{"formula": "GaF3", "sg": "R-3c", "case": "on the lattice of AlF3", "xc": "DFT (PBEsol)", "lowest optical-branch frequency at the BZ center (negative for an imaginary mode) [cm^-1]": 168.7, "ε_∞ (isotropic average)": 2.381, "orientationally averaged refractive index in the long-wavelength limit": 1.543, "n_e − n_o": -0.008, "observed": "unstrained GaF3 (R-3c): refractive index = 1.457 (at 589 nm, only one index listed)"}
{"formula": "Sr2CaF6", "sg": "Immm", "case": "+1.2% biaxial strain in the (001) plane", "xc": "DFT (PBEsol)", "lowest optical-branch frequency at the BZ center (negative for an imaginary mode) [cm^-1]": 110.9, "ε_∞ (isotropic average)": 2.292}
{"formula": "Hg2STe", "sg": "P3m1", "case": "on the lattice of Cd2STe", "xc": "Stillinger-Weber (force field)", "lowest optical-branch frequency at the BZ center (negative for an imaginary mode) [cm^-1]": 45.12}
{"formula": "InGa3As2Sb2", "sg": "Cmm2", "case": "+2% biaxial strain in the (001) plane", "xc": "DFT (PBE)", "lowest optical-branch frequency at the BZ center (negative for an imaginary mode) [cm^-1]": 51.19}
{"formula": "2H-WSe2", "case": "-2.4% biaxial strain in the (0001) plane", "xc": "PBE+D3(BJ)", "lowest optical-branch frequency at the BZ center (negative for an imaginary mode) [cm^-1]": 27.69}
{"formula": "Pb3SiGe4", "sg": "P-43m", "xc": "DFT-LDA", "lowest optical-branch frequency at the BZ center (negative for an imaginary mode) [cm^-1]": 29.68}
{"formula": "YTe", "sg": "P-6m2", "case": "+2.25% biaxial strain in the (0001) plane", "xc": "DFT (PBE)", "lowest optical-branch frequency at the BZ center (negative for an imaginary mode) [cm^-1]": 147.8}
{"formula": "LaFeSi", "sg": "P4/nmm", "case": "+1% uniaxial strain along [110], other dimensions held", "xc": "DFT (PBEsol)", "lowest optical-branch frequency at the BZ center (negative for an imaginary mode) [cm^-1]": 95.49}
{"formula": "TiSiO4", "sg": "Cmmm", "xc": "DFT (PBEsol)", "remark": "doubtful", "lowest optical-branch frequency at the BZ center (negative for an imaginary mode) [cm^-1]": 92.11, "ε_∞ (isotropic average)": 5.738, "orientationally averaged refractive index in the long-wavelength limit": 2.396}
{"formula": "Li2CS3", "sg": "C2/m", "xc": "SevenNet-0 (machine-learned potential)", "lowest optical-branch frequency at the BZ center (negative for an imaginary mode) [cm^-1]": -86.10}
{"formula": "B3 ZnO", "case": "-4.5% biaxial strain in the (110) plane, other dimensions held", "xc": "WC", "lowest optical-branch frequency at the BZ center (negative for an imaginary mode) [cm^-1]": 443.4}
{"formula": "Ni4GeSi3", "sg": "Pm", "xc": "GFN1-xTB (tight binding)", "remark": "doubtful: it relaxed to a cell whose proportions differ from the given one's by over 8%", "lowest optical-branch frequency at the BZ center (negative for an imaginary mode) [cm^-1]": 77.02}
{"formula": "BaAl4", "sg": "I4/mmm", "xc": "optB88-vdW", "lowest optical-branch frequency at the BZ center (negative for an imaginary mode) [cm^-1]": 65.68}
{"formula": "Mo2RhNiAl4", "sg": "R-3m", "xc": "MACE-MPA-0 (machine-learned potential)", "lowest optical-branch frequency at the BZ center (negative for an imaginary mode) [cm^-1]": 90.49}
{"formula": "Janus SnSSe", "case": "+1.5% biaxial strain in the (0001) plane", "xc": "DFT-LDA", "lowest optical-branch frequency at the BZ center (negative for an imaginary mode) [cm^-1]": 148.8}
{"formula": "CoRuAl2", "sg": "P4/mmm", "case": "+3% uniaxial strain along [001], other dimensions held", "xc": "MACE-MPA-0 (machine-learned potential)", "lowest optical-branch frequency at the BZ center (negative for an imaginary mode) [cm^-1]": 153.2}